First-principles data

| Compound | Case | Theory | Remark | Result |
|---|---|---|---|---|
| As vacancy near the heterointerface of In₀.₅Ga₀.₅As grown pseudomorphically on InP(001) | d_int = 0.8 Å (in In₀.₅Ga₀.₅As, from interface #1) | DFT (r2SCAN) | one site in one model; one charge is only metastable; the same calculation in HSE06 missed its lab check | transition level above valence band of In0.5Ga0.5As (-1/-2) 0.83 eV; transition level above valence band of In0.5Ga0.5As (-2/-3) 0.96 eV |
| a regular As-As bond with added H near the interface of Al2O3 on As-terminated In0.5Ga0.5As(001) | 1.2 Å into the In0.5Ga0.5As from interface 2, the lower As-terminated (001) face of In0.5Ga0.5As against Al2O3 | hybrid DFT (HSE06) | one site in one model; one charge is only metastable; the passivant doesn't stay bonded at the defect; includes a wider rearrangement of the stack; this method missed its lab check | transition level above valence band of In0.5Ga0.5As (+2/+1) -1.48 eV; transition level above valence band of In0.5Ga0.5As (+1/0) 0.98 eV; transition level above valence band of In0.5Ga0.5As (+1/-1) 0.64 eV |